Computed values

Calculations on SiH (P-3m1) with r2SCAN+D3(BJ) (remark: without LO-TO splitting) yield a highest phonon wavenumber at q = 0 (without LO–TO splitting) of 2201 1/cm.

Calculations on Zn2Al2O5 (P6_3/mmc, #194) with GGA-PBEsol yield a formation energy per atom of -2.3 eV atom⁻¹.